DFT results

HSE06-D3(BJ) on r²SCAN+rVV10 geometries run on N2/graphene (one molecule, free-standing sheet, one C6 ring missing, 6 rim C replaced by N) (remark: r2SCAN+rVV10 missed its lab check on the few such cases measured; partly strain, at r2SCAN+rVV10's lattice constant) finished: permeation TS energy (gas-phase reference) = 0.34 eV, barrier to pass through the sheet from its deepest physisorption well = 0.52 eV